We ran PBEsol on r²SCAN+rVV10 geometries on a ferroelectric o-phase (Pca21) Hf0.5Zr0.5O2 (001) layer between two grounded Ta-terminated TaN (111) contacts (8 cation planes thick, ordered alloy, rock-salt TaN strained to fit the film, abrupt single-domain model, polarization counted from cubic fluorite, with 1/2 O removed and 1/2 F added for each outermost cation at its top interface, at the bottom electrode) (remark: the same calculation in r2SCAN+rVV10 missed its lab check; an electrode reconstructed; includes any change in the interface's bonding) and found that its n-type Schottky barrier for P away from the electrode relative to P toward it is -0.81 eV.
When a Mg interstitial in Si (charge +1, spin 1/2, about Td symmetry, nucleus: Si with 4 Si at 2.35 to 2.36 Å, 7.09 Å from the atom with the most spin, mean of 12 alike) is calculated with DD-PBE0 on HSE06 geometries (remark: probably depends on the cell's size; sensitive to the k-mesh), the Voronoi spin population of the atom is 0.005 electrons.
When a C atom (bonded to 2 H, C and Si) of intact adsorbed Si(nPr)(OMe)3 on bare Ru(0001) surface (surface coverage 0.63 nm⁻²) is calculated with r²SCAN ΔSCF on r²SCAN+rVV10 geometries (remark: not checked against measurements), the core-level C 1s binding-energy shift (relative to C bonded to 2 H, C and Si in gaseous Si(nPr)(OMe)3, after adding the adsorbate-free surface's work function) is -0.42 eV, the initial-state part of the C 1s shift (relative to C bonded to 2 H, C and Si in gaseous Si(nPr)(OMe)3, after adding the adsorbate-free surface's work function) is 1.71 eV and the final-state (screening) part of the C 1s shift (relative to C bonded to 2 H, C and Si in gaseous Si(nPr)(OMe)3, after adding the adsorbate-free surface's work function) is -2.13 eV.
When an O atom (in OH; bonded to H, and to 2 Pt of the surface) of the adsorbed product of the step H2O → OH* + H* (H2O dissociates at a bond to H) on bare Pt(111) (coverage 0.94 per nm²) is calculated with r²SCAN on r²SCAN+rVV10 geometries (remark: the program warned about the relaxation's electronic state; the product may have lower forms), the Bader effective charge of oxygen in the ground state is -0.98 e, the atoms-in-molecules (AIM) charge on O with the core vacancy present and its charge counted is -0.77 e and the Bader electrons gained by the adsorbate upon core-hole creation (overestimates the charge transfer) is 0.61.
When the band of the S-O stretch of O bonded to S (one mode per cell) at the reacting site after the step OH* + MeSO3H → O3SMe* + H2O on hydroxylated m-HfO2(-111) with 2.3 terminal and 2.3 bridging OH groups per nm² (cell area 1.3 nm²) is calculated with DFT-PBEsol (remark: such values missed their lab check in r2SCAN+rVV10; the product may have lower forms), the harmonic frequency is 1220 1/cm.
We ran r²SCAN on HSE06 geometries on the Ca–Li complex (Ca_{Ga}–Li_{i}) in monoclinic Ga2O3 (charge +1, spin 1/2, on the Ga site with 6 O at a mean 2.00 Å, about C1 symmetry, nucleus: O with 3 Ga at 1.86 to 1.95 Å, 2.77 Å from the atom with the most spin) (remark: in a test radical the isotropic part was over 25% off the all-electron value) and found that its ¹⁷O hyperfine coupling (A_xx + A_yy + A_zz)/3 is -9.00 MHz and its uniaxial hyperfine constant b of the oxygen-17 nucleus (A∥ = a + 2b) is -9.81 MHz.
We ran r²SCAN+rVV10 on a surface Rh atom (bonded to 9 Rh, and to I of the adsorbate; level with the adsorbate-free surface's top heavy atom; one of 7 alike) beside reacted TiI4 (split into I3Ti (on Rh) and I (on Rh)) on bare Rh(111) surface (surface coverage 1.01 nm⁻²) (remark: other products may be lower) and found that its shortest Rh–Rh bond is 2.64 Å, its largest bond length d(Rh–Rh) is 2.73 Å and its bond length between surface Rh and adsorbate I is 2.67 Å.
We ran r²SCAN on HSE06 geometries on Y replacing Si in zinc-blende Si0.5Ge0.5 in F-43m (an ordered alloy, charge 0, spin 1/2, about Cs symmetry, nucleus: Si with 4 Ge at 2.39 to 2.42 Å and 1 Y at 3.33 Å, 2.39 Å from the atom with the most spin) (remark: sensitive to the k-mesh) and found that its Voronoi spin population of the atom is 0.011 electrons.
When the band of the bend of OH bonded to Si (mixed with the Si-O stretch of OH bonded to Si; motion of the slab's own bonds; the lower in wavenumber of 2 such; one mode per cell) at the reacting site before the step O-SiMe3* + HfCl4 → O-HfCl3* + SiMe3Cl (earlier: SiMe3(NMe2) binds at O-H and loses NMe2 as HNMe2) on (101) surface of α-cristobalite SiO2 with 4.9 Q³ silanols/nm² (cell area 1.6 nm²) is calculated with DFT-PBEsol (remark: such values missed their lab check in r2SCAN+rVV10), the harmonic frequency is 874 1/cm.
When an Al-site vacancy in rhombohedral AlLaO3 (μ_tot(q = -1) = 0 μB, μ_tot(q = -2) = 1 μB) is calculated with HISS (remark: one charge is never the lowest (negative U); from an extrapolated curve; such values missed their lab check), the structural relaxation energy of the q = -1 state from the atomic positions of the q = -2 state is 2.84 eV and the structural relaxation energy of the q = -2 state from the atomic positions of the q = -1 state is 5.51 eV.
When the reaction CH3* + O* → CH2* + OH* on Ir(100) is calculated with harmonic transition-state theory on r²SCAN+rVV10//rev-vdW-DF2 (remark: the same calculation in rev-vdW-DF2 missed its lab check on barriers), the log10 of the reverse rate constant in s⁻¹ at 300 °C, per site at unit coverages is 3.0.
When dissociation of adsorbed SiCl3CH3 into SiCl2CH3* and Cl* on Si-terminated Mo5Si3(110) is calculated with harmonic transition-state theory on optB88-vdW//rev-vdW-DF2 (remark: the same calculation in rev-vdW-DF2 missed its lab check on barriers), the base-10 logarithm of the forward reaction rate constant in s⁻¹ at 200 °C is 5.2, the base-10 logarithm of the forward reaction rate constant in s⁻¹ at 300 °C is 6.4, the base-10 logarithm of the forward reaction rate constant in s⁻¹ at 400 °C is 7.2, the log10 of the reverse rate constant in s⁻¹ at 300 °C, per site at unit coverages is -3.9 and the log10 of the probability of reaction per surface impingement from the gas at 300 °C is -5.4.
We ran G0W0@ωB97X-D3(BJ)//ωB97X-D3(BJ) on gaseous SnCl(OH)2 (name: chlorodihydroxotin) (remark: not checked against measurements) and found that its binding energy of occupied level 7 counted down from the HOMO, degenerate levels counted once is 13.0 eV, its binding energy of occupied level 8 counted down from the HOMO, degenerate levels counted once is 13.4 eV, its binding energy of occupied level 9 counted down from the HOMO, degenerate levels counted once is 14.9 eV, its binding energy of occupied level 10 counted down from the HOMO, degenerate levels counted once is 15.4 eV, its binding energy of occupied level 11 counted down from the HOMO, degenerate levels counted once is 16.2 eV and its binding energy of occupied level 12 counted down from the HOMO, degenerate levels counted once is 18.1 eV.
We ran optB86b-vdW on r²SCAN geometries on Ir diffusing by the vacancy mechanism in CNb in Fm-3m (substitutional on the C site, paired with a C vacancy, chemical potentials limited by the elemental phases or spontaneous vacancy formation, competing compounds neglected) (remark: the same calculation in r2SCAN missed its lab check; diffusion in real samples may be far faster) and found that its diffusion activation energy at the equilibrium vacancy concentration under Nb-rich conditions is 2.69 eV and its diffusion activation energy at the equilibrium vacancy concentration under C-rich conditions is 2.81 eV.
When an interstitial Sr atom in porous organosilicate glass (SiCOH) with two methyls per three Si atoms (net charge 0, mean of per-cell minimum-energy sites) is calculated with HSE06 on r²SCAN geometries (remark: not checked against measurements; the glass is a bond-switching model), the solution energy with a gas-phase Sr atom as reference is -1.29 eV.
We ran DFT-HSE06 on the Fe–Li complex (Fe_{Ga}–Li_{Ga}) in GaN (charge -2, spin 5/2, about Cs symmetry, nucleus: Ga with 4 N at 1.93 to 1.96 Å, 3.21 Å from the atom with the most spin, mean of 2 alike) (remark: the isotropic part lacks core polarization) and found that its ⁶⁹Ga A-tensor eigenvalue of least magnitude is 6.14 MHz, its ⁶⁹Ga principal hyperfine coupling constant (second largest in magnitude) is 6.97 MHz and its largest-magnitude principal value of the ⁶⁹Ga hyperfine tensor is 9.06 MHz.
When the reaction SiH3Cl* → SiH2Cl* + H* on Ni/Si-terminated NiSi(111) precovered with 2.6 PF3 per nm² (1.16 nm² cell) is calculated with rev-vdW-DF2 (remark: this method missed its lab check on clean surfaces' barriers; the clean surface's value is doubtful), the coverage-induced shift of the transition-state energy from its clean-surface value, both relative to the gas phase is 0.32 eV.
When Sb-substituted anatase TiO2 with 4 of the Ti atoms replaced and 1 removed in every 16 formula units (most favorable arrangement found, P1 symmetry, no external stress) is calculated with r²SCAN+rVV10 (remark: not checked against measurements), the mean Ti–X distance (X = bonded atom) is 1.940 Å, the effective number of nearest neighbors around Ti is 5.7, the mean Sb–X distance (X = bonded atom) is 1.971 Å and the effective number of nearest neighbors around Sb is 5.9.
When interstitial H in amorphous InGaZnO4 (168-atom sample no. 7, Fermi level at the conduction band minimum, against ½H2) is calculated with DFT-HSE06 (remark: a learned potential made the glass; the activation energy is too high, to judge by measurements), the E_f + E_m (lowest formation energy, long-range migration barrier), q = +1 is 0.12 eV.
When gallium on the arsenic site near the HfO2/GaAs(110) interface (site 1.1 Å inside GaAs from interface 1, where the upper (110) face of GaAs meets HfO2, with 3 Ga and 1 Hf nearest neighbours) is calculated with TASK (remark: one site in one model; shallow levels aren't counted), the thermodynamically stable charge state for E_F at the GaAs valence band maximum is 0.00 e and the most stable defect charge when the Fermi energy is at the bottom of the GaAs conduction band is -2 e.
We ran DFT-r2SCAN on a Zn atom (bonded to 4 O; 2.98 Å from the defect) at interstitial H (charge -1; as H on metal; nearest metals Ga at 1.6 Å, Zn at 1.8 Å, Zn at 3.0 Å, Ga at 3.4 Å and Ga at 3.4 Å) in gallium zinc oxide (amorphous, 2 Ga per 1 Zn) (remark: such values missed their lab check; a learned potential made the glass; usually not the lowest form at this charge) and found that its C_Q(⁶⁷Zn) is 19.2 MHz and its quadrupolar asymmetry is 0.80.
When the gas-phase reaction [InMeCl2]2 → 2 InMeCl2 is calculated with a collision-limit estimate on CCSD(T)//PBE0-D3(BJ) (remark: not checked against measurements), the log10 of the upper-bound first-order rate constant (s⁻¹) in the high-pressure limit at 200 °C is 4.7, the log10 of the upper-bound first-order rate constant (s⁻¹) in the high-pressure limit at 300 °C is 7.2 and the log10 of the upper-bound first-order rate constant (s⁻¹) in the high-pressure limit at 400 °C is 9.0.
When diffusion of the pair of substitutional Cu and a vacancy on Si sites in bulk fluorite NiSi2 is calculated with RPBE (remark: not checked against measurements), the activation energy for migration is 1.33 eV.
When the gas-phase dissociative electron attachment e⁻ + CoF(iPr-amd) → Co(iPr-amd) + F⁻ (iPr-amd: N,N'-diisopropylacetamidinato) is calculated with r²SCAN-D4//ωB97X-D3(BJ) (remark: not checked against measurements), the thermochemical reaction threshold ΔE(0 K) is 2.37 eV.
When a Ga atom (neighbours O at 1.81, 1.82 and 1.85 Å; H at 1.65 Å; nearest metal Zn at 3.07 Å; 1.65 Å from the defect) at an O vacancy holding one H (charge +1; as H on metal; the missing O was bonded to 1 In, 1 Ga and 1 Zn; nearest metals Ga at 1.7 Å, Zn at 1.8 Å, In at 2.3 Å, Zn at 3.4 Å and In at 3.5 Å) in amorphous multicomponent oxide with In, Ga and Zn cations in a mole ratio of 5:1:3 is calculated with HSE06 ΔSCF on r²SCAN geometries (remark: not checked against measurements; a learned potential made the glass; without the cell's charged background, about 0.2 eV higher per unit of positive charge), the Ga 2p core-level shift (CLS) from the mean Ga binding energy in the pristine film is 0.27 eV.
We ran optB88-vdW//rev-vdW-DF2 on the splitting of surface-bound N2H4 into 2 surface-bound NH2 fragments on the (110) face of molybdenum already carrying 3.6 PF3 per square nanometer (surface cell area 1.12 nm²) (remark: not checked against measurements) and found that its reaction energy with each species adsorbed separately is -2.39 eV.
When an extra Ga atom in amorphous Y2O3 (charge +3, mean over cells) is calculated with r²SCAN+rVV10 on r²SCAN geometries (remark: not checked against measurements; a learned potential made the glass), the diffusion barrier for 10 Å of travel starting at the global-minimum site is 4.28 eV.
We ran dielectric-dependent range-separated hybrid r²SCAN on Nb on Te's site in free-standing monolayer 2H-MoTe2 (remark: the defect holds the carrier little better than the perfect sheet does; such values missed their lab check) and found that its (2-/1-) defect level above the top of the valence band is 2.12 eV, its (2-/1-) defect level below the bottom of the conduction band is -0.22 eV and its (-1/-2) charge transition level relative to the vacuum level is -3.28 eV.
When a Zn atom (bonded to 4 O at 1.94 to 2.03 Å) (the lower in coupling of 2 such) in gallium zinc oxide (amorphous, 1 Ga per 2 Zn) (pristine, quenched model 5) is calculated with LAK on r²SCAN geometries (remark: such values missed their lab check; a learned potential made the glass), the C_Q(⁶⁷Zn) is 18.3 MHz.
We ran r²SCAN with HSE06 band edges on Ti on Zn's site in MgZn3Se4 in P-43m (an ordered alloy) (remark: this method missed its lab check on levels) and found that its zero-phonon line (ZPL) for hole capture at q = 0 is 1.71 eV, its reorganization energy for hole capture by the q = 0 defect is 0.36 eV, its average phonon energy for hole capture in charge state 0 is 26 meV, its lower bound to the Huang-Rhys S factor for hole capture at a centre in charge state 0 is 14.2, its classical energy barrier for hole capture by multiphonon emission at charge 0 is 1.25 eV and its emission linewidth at room temperature for hole capture by the 0 charge state is 0.34 eV.
When bond scission in SiH2I2* yielding SiH2I* + I* on TiSi2(111) (Strukturbericht C54, Si-terminated, 8.8 preadsorbed Si* per nm²) (surface cell area 1.36 nm²) is calculated with harmonic transition-state theory on rev-vdW-DF2 (remark: this method missed its lab check on clean surfaces' barriers), the base-10 logarithm of the forward reaction rate constant in s⁻¹ at 200 °C is 8.2, the base-10 logarithm of the forward reaction rate constant in s⁻¹ at 300 °C is 8.9, the base-10 logarithm of the forward reaction rate constant in s⁻¹ at 400 °C is 9.4, the log10 of the reverse rate constant in s⁻¹ at 300 °C, per site at unit coverages is 3.1 and the log10 of the probability of reaction per surface impingement from the gas at 300 °C is -3.5.
When the recoil ejection of AlH from the surface of H-modified Al(111) (14.5 H nm⁻² added to the bare surface) (whole AlH group kicked along the outward surface normal, 3 Al–H bonds to the surface, group's Al atom 1.58 Å below the topmost atom, 0.83 nm² cell, 0 K) is calculated with r²SCAN molecular dynamics (remark: this method missed its lab check on differences between elements' cohesive energies; the fragment may still share charge with the slab where its flight was stopped), the minimum recoil energy for the Al to leave as AlH4 is 4.04 eV.